formula  system  functional  remark  result
bond scission of adsorbed CH3CH(CH3)OH that gives CH3CH(CH3)O* and H* on copper (111)  -  r²SCAN+rVV10//rev-vdW-DF2  the same calculation in rev-vdW-DF2 missed its lab check  ETS − EIS, with the adsorbed reactant as initial state 1.03 eV; saddle-point energy with respect to the gaseous reactant 0.30 eV
non-crystalline HfO2 carrying 6.7 OH per nm² of surface  surface Hf atom (bonded to 5 O, and to O of the adsorbate; 2.4 Å below the adsorbate-free surface's top heavy atom) beside intact adsorbed CF3COOH, coverage 0.84 × 10¹⁴ cm⁻²  PBEsol ΔSCF on r²SCAN+rVV10 geometries  its lab check passed, but had no case like this; one small patch, and a learned potential made the glass; its calibration, in a metal, may not carry over; at best metastable, as a reacted form is lower; a bond of the surface opens; less sure for a transition metal in a compound  Hf 4f7/2 binding energy (referenced to the vacuum level of the adsorbate-free surface, calibrated to one measured line) 20.46 eV